Calculated properties

C54 TiSi2(001) with 8.3 O atoms per nm², deposited at random and annealed, mean of 2 samples, 157 Å² surface cell, with a the shortest axis and c the longest by r2SCAN (remark: the bare face reconstructs in this cell) → d(Si–O), mean over bonds between added atoms and substrate 1.75 angstrom, d(Ti–O), mean over bonds between added atoms and substrate 2.12 angstrom